DFT results

Pt2S3Se in P21/m, two-dimensional structure, 2 layers thick by HSE06+D3 -> energy of cleavage 0.3 J/m2
sodium hexachlorozirconate in R-3, two-dimensional structure, 2 layers thick by rVV10 -> energy of cleavage 0.2 J/m2
Mg2VI6 in C2/m, two-dimensional structure, 1 layer thick by r2SCAN+rVV10 -> energy of cleavage 0.2 J/m2
AsSeCl in P21/m, two-dimensional structure, 1 layer thick by HSE06+D3 -> energy of cleavage 0.2 J/m2
TiSn2S6 in R-3, two-dimensional structure, 2 layers thick by HSE06+D3 (remark: doubtful: the cells may differ in a second way, such as a distortion that only some of them made, so their differences needn't come from the stated change) -> energy of cleavage 0.2 J/m2
SbAsTe3 in Pnma, two-dimensional structure, 1 layer thick by r2SCAN+D3(BJ)-ATM -> energy of cleavage 0.3 J/m2
LuScS2Br2 in Pmm2, two-dimensional structure, 2 layers thick by MACE-MPA-0+D3(BJ) (machine-learned potential) -> energy of cleavage 0.3 J/m2
indium(III) bromide in C2/m, two-dimensional structure, 3 layers thick by HSE06+D3 -> energy of cleavage 0.1 J/m2